Computed values

PET-MAD-S 1.6 (machine-learned potential) gives GeSi₂ (space group I4̄m2) a mean lattice thermal conductivity at 300 K of 77.11 W/(m K), a lattice thermal conductivity across the c axis at 300 K of 84.93 W/(m K) and a mean lattice thermal conductivity at 300 K with a single isotope of each element of 87.64 W/(m K).
PET-MAD-S 1.6 (machine-learned potential) gives GaAlN₂ (space group P4/nmm) (+1.5% shear deformation between [110] and [001]) a mean lattice thermal conductivity at 300 K of 13.93 W/(m K), a lattice thermal conductivity across the c axis at 300 K of 15.18 W/(m K), a lattice thermal conductivity along the c axis at 300 K of 11.43 W/(m K) and a mean lattice thermal conductivity at 300 K with a single isotope of each element of 14.00 W/(m K).
PET-OMat-S (machine-learned potential) predicts that Al₄AsSb₃ (space group P3m1) (ε_[0001] = +1.5%, uniaxial) has a mean lattice thermal conductivity at 300 K of 23.70 W/(m K), a lattice thermal conductivity across the c axis at 300 K of 25.86 W/(m K), a lattice thermal conductivity along the c axis at 300 K of 19.38 W/(m K) and a mean lattice thermal conductivity at 300 K with a single isotope of each element of 24.11 W/(m K).
GGA-PBEsol predicts that MgBeZn₂S₄ (space group R3m) (remark: doubtful) has a mean lattice thermal conductivity at 300 K of 11.82 W/(m K), a lattice thermal conductivity along the c axis at 300 K of 7.396 W/(m K) and a mean lattice thermal conductivity at 300 K with a single isotope of each element of 12.42 W/(m K).